crystal	space group	case	functional	remark	result
amorphous In-Ga-Zn oxide (In:Ga:Zn = 1:1:2)	-	O atom (bonded to 1 Ga and 2 Zn; 3.83 Å from the defect) at an O vacancy (charge +2; the missing O was bonded to 1 In, 1 Ga and 2 Zn; nearest metals Zn at 2.4 Å, Zn at 2.4 Å, Ga at 2.6 Å, Zn at 3.3 Å and Ga at 3.4 Å)	LAK on r2SCAN geometries	such values missed their lab check; a learned potential made the glass; includes a lasting rearrangement of the glass	C_Q(¹⁷O) 4.56 MHz
Si-doped 180° (010) domain wall (Si on the Zr site) in the polar orthorhombic Pca2_1 phase of ZrO2	-	same tetragonal distortion in both domains, no polar-layer offset, q = 0, defect at nonpolar parent coordinates (0, 0, 0), 54 Å² of DW per defect	r2SCAN on r2SCAN+rVV10 geometries	not checked against measurements; the defect partly reverses its neighbours	magnitude of the defect energy difference between the two domains 0.001 eV
surface reaction BCl* + H* → HCl* + B* on the Mo(321) surface	-	-	harmonic transition-state theory on r2SCAN+rVV10//rev-vdW-DF2	the same calculation in rev-vdW-DF2 missed its lab check on barriers; only an estimate, as no saddle converged	log10 of the forward reaction rate per site in s⁻¹ at unit coverages and 200 °C -20.2; log10 of the forward reaction rate per site in s⁻¹ at unit coverages and 300 °C -14.3; log10 of the forward reaction rate per site in s⁻¹ at unit coverages and 400 °C -10.1; log10 of the reverse rate coefficient in s⁻¹ per surface site at 300 °C, for unit coverages of the reacting species 3.7
beta-Si3N4	P63/m	Mg on Si's site, charge -2	DFT-r2SCAN	such values missed their lab check; the frozen core may make Si's shifts 10 to 20% too large	Si 2p ΔBE (initial state, defective minus perfect crystal, 2-atom average at 2.9 Å from the defect center) -1.47 eV; Si 2p ΔBE (initial state, defective minus perfect crystal, 3-atom average at 3.0 Å from the defect center) -1.41 eV; Si 2p ΔBE (initial state, defective minus perfect crystal, 3-atom average at 3.1 Å from the defect center) -1.43 eV
an isolated pair of neutral Rb and Au atoms	-	lowest electronic state found, relative to the separate atoms	scalar-relativistic PBE0	not checked against measurements	interaction energy at a separation of 0.35 Å 9935.0 eV; interaction energy at a separation of 0.4 Å 6852.8 eV; interaction energy at a separation of 0.45 Å 4824.1 eV; interaction energy at a separation of 0.5 Å 3425.7 eV; interaction energy at a separation of 0.6 Å 1837.2 eV; interaction energy at a separation of 0.7 Å 1068.2 eV
single interstitial Sn atom in a-Ti37Al27C36	-	starting positions at the largest voids, after relaxation, mean over sites	RPBE on r2SCAN geometries	not checked against measurements; a learned potential made the glass	heat of solution relative to bulk Sn 1.38 eV
GaN(10-10) clean surface	-	neutral Ge atom on Ga's site, surface supercell of 1.32 nm²	r2SCAN+rVV10	the reference has a trapped carrier, so it depends on that one's depth	mean Ge–host bond length with Ge in the top atomic layer 1.90 Å; average germanium–host bond length (germanium in the second atomic layer) 1.86 Å; ⟨d(Ge–host)⟩ for Ge in atomic layer 3 1.88 Å; mean length of the Ge atom's bonds to the host (in the fourth atomic layer) 1.88 Å; mean bond length ⟨d(Ge–host)⟩ for Ge at a site in the 6th atomic layer 1.88 Å
unsupported 8-cation-layer (011) slab cleaved from ferroelectric o-Hf0.5Zr0.5O2 (Pca21)	-	[001] polar axis, Hf and Zr on alternating atomic planes, adsorption of 2 H2O per face plus transfer of 1 H⁺ from the positive to the negative face in each 37 Å² cell	r2SCAN+rVV10	not checked against measurements	E_surf (mean of both faces, relative to the crystal and free H2O at 0 K) 0.42 J m⁻²; total energy referenced to the bulk monoclinic (P21/c) crystal and isolated H2O molecules at T = 0 K 160.5 meV per cation; bulk energy of the parent phase with respect to monoclinic P21/c bulk 38.7 meV per cation
a-Al2O3 slab with 7.2 surface OH per nm²	-	MoOCl4 adsorbed, 1.11 nm² slab cell, gas phase at 10 Pa	transition-state theory on r2SCAN+rVV10	not checked against measurements; includes a surface proton's move; one patch of a glass that a learned potential made; the slab has a lower form	log10(equilibrium coverage) of the molecularly adsorbed species at 250 °C, as a fraction of sites and with reactions neglected -0.1
RuAl (ruthenium aluminide)	No. 221	under (123)[11-1] shear, all other stress components relaxed	RPBE	past the first instability in r2SCAN	τ_true(γ = 21%) 16.8 GPa; τ_true(γ = 24.5%) 17.7 GPa; τ_true(γ = 28%) 17.5 GPa; τ_true(γ = 31.5%) 16.4 GPa
a-SiO2 slab with 4.1 surface OH per nm²	-	reaction [C4H10O3P]* + Ru(PhEt)(Et-chd) → [C4H10O3P]Ru(PhEt)* + Et-chd (Ru(PhEt)(Et-chd) = (1-ethyl-1,4-cyclohexadiene)(ethylbenzene)ruthenium) at a full inhibitor layer of butylphosphonic acid (bound by BuPO3H2 + OH* → PC4H10O3* + H2O; 3.4 per nm²), less one molecule per cell,, 1.45 nm² slab cell, gas phase at 10 Pa	transition-state theory on r2SCAN+rVV10	not checked against measurements; from a constrained structure, not a true saddle; one patch of a glass that a learned potential made; the constraint may raise the top; the products lie above the transition state; the slab has a lower form; with estimated vibrations	Arrhenius activation energy of the reaction from the adsorbed state at 250 °C 2.58 eV; log10(ν / s⁻¹) of the reaction out of the adsorbed state at 250 °C 13.0; log10 of the forward rate constant from the adsorbed state (s⁻¹) at 250 °C -11.9; log10 of the probability of reaction per gas-surface collision at 250 °C -23.5
amorphous SiBCN with 8% H (modelled as Si28B24N54C8H10)	-	reaction Si-N + HF → Si-F + H-N of one molecule with one Si-N bond, at one 1.83 Å bond picked for a low product, with the attacked Si bonded to 3 N and 1 C, and the leaving N to 1 B and 2 Si at angles of 97° and 127° to the bond	rev-vdW-DF2 on r2SCAN+rVV10 geometries	barely checked against measurements; the glass is a bond-switching model; this glass's gap and easiest reactions may be those of defects; probably about 0.2 eV too low, to judge by coupled cluster on molecules	energy of the transition state with respect to the separated reactants (free molecule and glass) 0.19 eV; barrier height from the molecule's lowest-energy configuration adjacent to the bond 0.44 eV